{"compound": "MgPtPdSn", "space_group": "Pmmm", "method": "mBEEF", "calculated band gap [eV]": 0.00}
{"compound": "Hf2GeTiO8", "space_group": "Cmmm", "method": "HSE06", "calculated band gap [eV]": 3.42}
{"compound": "NdHI2", "space_group": "P63/mmc", "system": "under +0.75% shear between [11-20] and [0001]", "method": "HSE06+D3(BJ)", "remark": "doubtful: the cells may be in different spin or electronic states, so their differences needn't come from the stated change", "calculated band gap [eV]": 3.05}
{"compound": "In3GaNAs3", "space_group": "P3m1", "method": "HSE06", "calculated band gap [eV]": 0.00}